DFT results

an estimate of the branch point (r2SCAN+rVV10) run on Sr5Cd3Sb3F7 (P4/nmm) finished: charge neutrality level above the VBM = -0.84 eV
an estimate of the branch point (r2SCAN) run on CdZnOS (Pca21) finished: charge neutrality level above the VBM = 1.71 eV
an estimate of the branch point (r2SCAN+rVV10) run on Cd3Te2Se (Cc) finished: charge neutrality level above the VBM = 0.97 eV
an estimate of the branch point (r2SCAN+rVV10) run on Tl3Ga5O12 (Pc) finished: charge neutrality level above the VBM = 2.58 eV
an estimate of the branch point (r2SCAN+rVV10) run on TeO3 (P321) finished: charge neutrality level above the VBM = 3.02 eV
an estimate of the branch point (r2SCAN+rVV10) run on Hg4Al2GeTe5Br8 (I-4) finished: charge neutrality level above the VBM = 0.38 eV
an estimate of the branch point (r2SCAN+rVV10) run on BaCd2P2 (P-3m1) finished: charge neutrality level above the VBM = 0.43 eV
an estimate of the branch point (r2SCAN) run on CdIn2GeN4 (I-42m) finished: charge neutrality level above the VBM = 1.44 eV
an estimate of the branch point (r2SCAN) run on Tl2Hg4Zn3Sn3O16 (P2) finished: charge neutrality level above the VBM = 2.08 eV
an estimate of the branch point (r2SCAN+rVV10) run on Mg5Al2Te8 (I-4m2) finished: charge neutrality level above the VBM = 1.12 eV
an estimate of the branch point (r2SCAN) run on PbGe2O6 (P-31m) finished: charge neutrality level above the VBM = 2.96 eV
an estimate of the branch point (r2SCAN) run on ordered In0.5Ga1.5O3 (P-1) finished: charge neutrality level above the VBM = 3.05 eV
an estimate of the branch point (r2SCAN) run on HgCd2ZnS4 (Pmn21) finished: charge neutrality level above the VBM = 1.29 eV
an estimate of the branch point (r2SCAN) run on ZnIn2SnP4 (I-42m) finished: charge neutrality level above the VBM = 0.39 eV
an estimate of the branch point (r2SCAN+rVV10) run on InSeS (P21/c) finished: charge neutrality level above the VBM = 0.66 eV
an estimate of the branch point (r2SCAN+rVV10) run on AlTe2Br4 (I4/mmm) finished: charge neutrality level above the VBM = 1.58 eV
an estimate of the branch point (r2SCAN) run on TlPbBiMg3In2O12 (R3) finished: charge neutrality level above the VBM = 2.85 eV